crystal	space group	method	remark	heat of formation [eV/atom]
SrCa₂Te₂Se	C2/m	DFT-HSE06	-	-1.97
In4AlN5	R3m	LAK	doubtful: it includes the strain energy of another functional's geometry	-0.36